compound	symmetry	functional	magnetic moment per atom [μB per atom]
TiS2	I-42d, tetragonal	DFT-HSE06	0.00
Y3Ga5Si	P-62m, hexagonal	DFT-r2SCAN	0.00